First-principles data

| Formula | Space group | Theory | Result | lab value |
|---|---|---|---|---|
| Mn5SnBr12 | C2/m | r2SCAN+U+rVV10 | magnetisation 0.12 T | - |
| Pd$_{6}$PtCu$_{5}$ | P2/m, No. 10 | r2SCAN meta-GGA | mean Bader charge (Pd) -0.17 e; mean Bader charge (Pt) -0.34 e; mean Bader charge (Cu) 0.28 e | - |
| ordered Hf$_{0.5}$Ti$_{0.5}$O$_{2}$ | P-1, No. 2 | r2SCAN shifted to the HSE06 gap | refractive index at long wavelengths 2.20; electronic permittivity 4.83; refractive index at 589 nm 2.25; birefringence at long wavelengths 0.112; birefringence at 589 nm 0.123; Abbe number 31 | Hf0.5Ti0.5O2 (orthorhombic, Pbcn): refractive index = 2.08 (film, at 550 nm, as deposited, XPS Hf:Ti 0.48:0.52) |
| Sr3CdPdO6 | R-3c | r2SCAN meta-GGA | calculated least direct gap 2.31 eV | - |
| Rb$_{4}$CaPu$_{3}$O$_{12}$ | Im-3m, No. 229 | r2SCAN shifted to the HSE06 gap | direct absorption at 589 nm 0.00 per μm; efficiency of an ideal solar cell 0.5 μm thick by direct absorption 15.2 % | - |
| La$_{6}$PtO$_{12}$ | R-3, No. 148 | r2SCAN shifted to the HSE06 gap | refractive index at long wavelengths 2.55; electronic permittivity 6.49; refractive index at 589 nm 2.54; birefringence at long wavelengths 0.223; birefringence at 589 nm 1.217; onset of direct absorption at 1 per μm 1.07 eV | - |
| Ba$_{4}$Bi$_{3}$NiO$_{12}$ | Im-3m, No. 229 | r2SCAN+U | quadrupole coupling size (Bi) 235 MHz; highest NQR line (Bi) 39.2 MHz; field gradient Vzz (Ni) 0.00 ×10²¹ V/m² | - |
| Nb$_{6}$PtGa | Pm-3, No. 200 | r2SCAN meta-GGA | volume 17.2 Å³/atom | - |
| NbCr$_{2}$P | Cmcm, No. 63 | r2SCAN meta-GGA | states at the Fermi level per eV per atom of its element (Nb 4d) 0.68; states at the Fermi level per eV per atom of its element (Cr 3d) 0.65; states at the Fermi level per eV per atom of its element (P 3p) 0.063 | - |
| Cs$_{3}$Pb$_{2}$P$_{7}$O$_{21}$ | P-1, No. 2 | r2SCAN meta-GGA | electrons per atom (filled shells, P 3p) 1.2; band centre from the valence band top (filled shells, P 3p) -5.83 eV; electrons per atom (filled shells, O 2p) 5.0; band centre from the valence band top (filled shells, O 2p) -3.10 eV | - |
| CoV2F9 | C2 | r2SCAN+U | field gradient Vzz (Co) 8.97 ×10²¹ V/m²; field gradient's asymmetry (Co) 0.04; quadrupole coupling size (Co) 91.1 MHz; highest NQR line (Co) 19.5 MHz; field gradient Vzz (V) -6.58 ×10²¹ V/m²; field gradient's asymmetry (V) 0.89 | - |
| Ba$_{3}$AlSn$_{2}$O$_{9}$ | P-3m1, No. 164 | r2SCAN meta-GGA | absorption of a small sphere in water (400 to 700 nm) 0.78 μm²/μm³; absorption of a small sphere in water (700 to 1350 nm) 4.8 μm²/μm³ | - |
| Y$_{2}$NiAg | P4/mmm, No. 123 | r2SCAN meta-GGA | interband ε2 (3 eV) 6.3; interband ε2 (5 eV) 7.7 | - |
| C16H23N3O6 | P1 | r2SCAN+rVV10 | shear modulus 5.5 GPa; Young's modulus 14.7 GPa; Poisson ratio 0.32; density 1.46 g/cm³; hydrostatic bulk modulus 13.2 GPa; universal anisotropy index 1.7 | - |
| La8GeSb5 | I-4 | r2SCAN+rVV10 | shear modulus 29.1 GPa; Young's modulus 74.8 GPa; Poisson ratio 0.29; density 6.67 g/cm³; hydrostatic bulk modulus 58.4 GPa; universal anisotropy index 0.27 | - |
| La$_{3}$BiTe$_{2}$ | Cmmm, No. 65 | r2SCAN+rVV10 | formation energy -1.68 eV/atom | - |
| K$_{2}$AuOH | P2$_{1}$/m, No. 11 | HSE06 hybrid DFT | calculated least direct gap 3.16 eV; calculated band gap with spin-orbit coupling 2.69 eV; calculated least direct gap with spin-orbit coupling 3.08 eV | - |
| LiTl2HgCl5 | Cmc21 | r2SCAN+rVV10 | nearest neighbours (Li–Cl) 2.30 Å; nearest neighbours (Hg–Cl) 2.56 Å; nearest neighbours (Tl–Cl) 3.06 Å | - |
| B-V2O5 | C2/c | r2SCAN with spin–orbit coupling | valence spin splitting 0.00 meV; valence spin splitting coefficient α 0.00 eV Å; conduction spin splitting 0.00 meV; conduction spin splitting coefficient α 0.00 eV Å | - |
| SrIn2USe4 | P2/m | r2SCAN+rVV10 | sizes of spin moments (with spin-orbit coupling, U) 1.92 μB | - |
| Nb7Mo | P4/mmm | r2SCAN meta-GGA | bulk modulus 186 GPa | - |
| Fe$_{3}$SnGe | R-3m, No. 166 | r2SCAN meta-GGA | absorption of a small sphere in water (400 to 700 nm) 18 μm²/μm³; absorption of a small sphere in water (700 to 1350 nm) 4.6 μm²/μm³ | - |
| GaIrSe$_{3}$ | P2$_{1}$/m, No. 11 | r2SCAN+rVV10 | energy above hull 88 meV/atom; cohesive energy 4.19 eV/atom; density 7.21 g/cm³; formation energy with spin-orbit coupling -0.446 eV/atom | - |
| Ca3AlN3 | P21/c | r2SCAN meta-GGA | elastic constant (C11) 184 GPa; elastic constant (C12) 55.8 GPa; elastic constant (C13) 84.2 GPa; elastic constant (C22) 178 GPa; elastic constant (C23) 58.9 GPa; elastic constant (C33) 167 GPa | - |
| ThRuHg | Cmcm, No. 63 | r2SCAN meta-GGA | permittivity at 633 nm (ε1) -0.70; permittivity at 633 nm (ε2) 20 | - |
| MgZn2Ga | P4/mmm | r2SCAN meta-GGA | absorption of a small sphere in water (400 to 700 nm) 4.6 μm²/μm³; absorption of a small sphere in water (700 to 1350 nm) 1.8 μm²/μm³ | - |
| KNp$_{2}$Se$_{6}$ | Immm, No. 71 | r2SCAN+rVV10 | plasma frequency 0.88 eV; rms Fermi velocity 1.53 ×10⁵ m/s; resistivity times mean free path 108 ×10⁻¹⁶ Ω m²; lowest plasma frequency 0.14 eV; highest plasma frequency 1.42 eV; resistivity times mean free path along best axis 42.3 ×10⁻¹⁶ Ω m² | - |
| Ce2SeBr2 | R-3m | r2SCAN+rVV10 | magnetic moment 0.48 μB/atom | - |
| C$_{20}$H$_{18}$FeO | P2$_{1}$, No. 4 | r2SCAN+rVV10 shifted to the HSE06 gap | refractive index at 589 nm (at 11° from c) 1.71; refractive index at 589 nm (along b) 1.83; refractive index at 589 nm (at 21° from a) 1.90 | - |
| YScAg$_{2}$Ge$_{2}$ | P3m1, No. 156 | r2SCAN meta-GGA | elastic constant (C11) 171 GPa; elastic constant (C12) 88.9 GPa; elastic constant (C13) 49.3 GPa; elastic constant (C33) 133 GPa; elastic constant (C44) 55.5 GPa; elastic constant (C14) 4.1 GPa | - |
| CaLa2Ni2 | P4/mbm | r2SCAN meta-GGA | absorption of a small sphere in water (400 to 700 nm) 18 μm²/μm³; absorption of a small sphere in water (700 to 1350 nm) 5.5 μm²/μm³ | - |
| (SCl$_{3}$)(ICl$_{4}$) | P2$_{1}$/c, No. 14 | r2SCAN+rVV10 | formation energy -0.37 eV/atom | - |